Calculated properties

* PbSnI6 in R3, sheet, 1 layer: r²SCAN+D3(BJ) CBM depth below vacuum 5.33 eV
* PbCd₂S₃ in Imm2, (1 0 0) surface plane, 4.2 Å slab: PBE CBM depth below vacuum 3.00 eV